Computed values

r2SCAN on r2SCAN+rVV10 geometries gives a slab model of the orthorhombic Pca21 HfO₂ (001) surface (free-standing, 8 cation layers) (polar axis c, with 1 × (OH⁻ added on the positive face and H⁺ added on the negative face) per 26 Å² cell) (remark: not checked against measurements; rough, as the bare film leaves this phase) an E(products) − E(reactants) per pair of charges put on the faces when the bare slab takes up H₂O of -0.453 eV.